DFT results

Calculations on SnGe7O8 (Cm) with r2SCAN+rVV10 yield a hole eff. mass (directional harmonic avg.) of 0.475 mₑ.